DFT results

Formula & Symmetry & Case & Functional & Effective mass of electrons [m_0] \\
\hline
GeIBr2 & C2/m, #12 & external pressure of 2 GPa & GLLB-SC & 0.85 \\